Formula; Symmetry; System; experimental value; Theory; Remark; Result
SrCuNiF6; C2; -; -; LC-ωPBE; -; "theoretical gap between filled and empty levels 9.780 eV; largest spin moment on one atom 1.781 μB"
BaAuZn2Si; No. 107; -; -; GGA-PBEsol; -; density of states within about 0.4 eV of the Fermi level 0.386 states/eV per atom
MgFe6P4; P-6m2; O substituting for P (6-fold site), 1 in 12; -; MS2; doubtful: the result may owe much to the strain of another method's geometry; spin polarisation near the Fermi level -18.90 %
wurtz-stannite Ag2ZnSiS4; -; -; -; PET-OMat-S+D3(BJ) (machine-learned potential); -; formation energy -0.55 eV per atom
Ca3Mg2NbO6; No. 5; -; -; SevenNet-0 (machine-learned potential); -; volume 12.1 Å³ per atom
La4Pd3Rh; Cm; -; -; r²SCAN; -; "transverse speed of sound in a polycrystal 1.518 km/s; elastic Debye temperature 174.4 K"
ordered Hf0.75Ti0.25Se2; No. 10; -; -; r2SCAN-L; -; density of states within about 0.4 eV of the Fermi level 0.126 states/eV per atom
Nb3Ru5B2; P4/mbm; Cl substituting for B, 1 in 8; -; r2SCAN+D3(BJ); -; substitution energy 5.46 eV
ilmenite SnTiO3; -; 2D sheet, 1-layer slab; -; optPBE-vdW; -; theoretical smallest direct gap 2.517 eV
ZrIrAs; No. 44; neutral interstitial As (As_i), supercell size: 24 atoms; -; MS0; -; density of states within about 0.4 eV of the Fermi level 0.382 states/eV per atom
SiGe; P-4m2; Bi substituting for Ge (next to 4 Si), 1 in 32; Si0.5Ge0.5 (alloy, amorphous): optical gap 1.45 eV (film, hydrogenated a-Si,Ge:H, about 50 at.% Ge, glow discharge, Tauc plot); r²SCAN; -; "theoretical widest gap near the Fermi level 0.381 eV; theoretical gap between filled and empty levels 0.000 eV"
ScSbO4; P21/c; -; -; HSE; -; shortest distance between two atoms 1.938 Å
Ca2LaAg2Ge2 (11-20) surface; No. 166; 11.4 Å thick film; -; HSE; -; theoretical band gap 0.00 eV
ZrCoSi; P4/nmm; Al substituting for Si, 1 in 8; -; GGA-PBEsol; -; substitution energy 1.56 eV
ordered Hf0.5Zr0.5S1.5Te0.5; No. 164; neutral Zr vacancy (VZr), 36 atoms per supercell, pure elements as reference; -; MACE-MPA-0 (machine-learned potential); doubtful: it includes the strain energy of another functional's geometry; formation energy 4.74 eV
HfNb3C2N2 (0 1 0) surface; No. 8; 7.7 Å thick film; -; optB88-vdW; doubtful: it includes the strain energy of another functional's geometry; surface energy 3.20 J/m²
VIr2Al8; Immm; (001) surface, 11.1 Å film; -; TM; -; density of states within about 0.2 eV of the Fermi level 0.458 states/eV per atom
Sr3MgIn; C2/c; -; -; HSE; -; density of states within about 0.4 eV of the Fermi level 0.595 states/eV per atom
iron monoarsenide; -; (001)-cut slab, thickness ~9 Å, Sb replacing the outermost As atoms; -; HISS; -; net magnetic moment 1.16 μB per atom
Pt2Cu; -; (0001)-cut slab, thickness ~13 Å, Pd replacing the outermost Pt atoms; -; HSE12s; -; work function 5.26 eV
FePd2O6; -; 2D sheet; -; GGA-PBEsol; doubtful; work function 6.81 eV
MgPt2In; I4/mmm; (100) surface, 6.2 Å film; -; r²SCAN; -; "mean distance to the nearest neighbour 2.717 Å; distance between the film's outermost nuclei 4.891 Å; shortest distance between two atoms 2.592 Å"
CaNi2O5 (1 0 0) surface; No. 59; 8.9 Å thick film; -; r2SCAN+rVV10; -; net magnetic moment 0.25 μB per atom
aluminum orthoarsenate; No. 4; -; -; HISS; -; theoretical smallest direct gap 7.436 eV